Simulation summary

InGaZnO$_{4}$ in the amorphous state, O atom (bonded to 1 In, 1 Ga and 2 Zn; 3.01 Å from the defect) at an O vacancy (charge 0; the missing O was bonded to 1 In and 2 Ga; nearest metals Ga at 1.6 Å, Ga at 1.8 Å, In at 2.3 Å, Zn at 2.9 Å and Zn at 3.0 Å); r2SCAN (remark: such values missed their lab check; a learned potential made the glass); ¹⁷O C_Q -1.41 MHz; η$_{Q}$ 0.64